Simulation summary

When Y4PSe2O [P2/m] is calculated with MACE-MPA-0 (machine-learned potential), the average volume per atom is 21.3 A^3/atom.